{"compound": "Mn3Sn2V3", "space_group": "P-6m2", "method": "PET-OMat-S (machine-learned potential)", "shear modulus (Hill average) [GPa]": 52.60, "Young's modulus (Hill average) [GPa]": 135.3, "elastic constant C11 [GPa]": 162.7, "elastic constant C12 [GPa]": 77.99, "elastic constant C13 [GPa]": 60.34, "elastic constant C33 [GPa]": 231.9}
{"compound": "Cd2S3Se2TeZn4", "space_group": "Cm", "method": "MACE-MPA-0 (machine-learned potential)", "shear modulus (Hill average) [GPa]": 19.70, "Young's modulus (Hill average) [GPa]": 52.20, "highest zone-centre vibration of the computed cell [cm⁻¹]": 284.9, "energy of mixing from Cd2Zn4S3Te3 and Cd2Zn4S3Se3 in the Cm structure [meV/atom]": 17.58, "Poisson's ratio (Hill average)": 0.325, "longitudinal speed of sound in a polycrystal [km/s]": 3.956}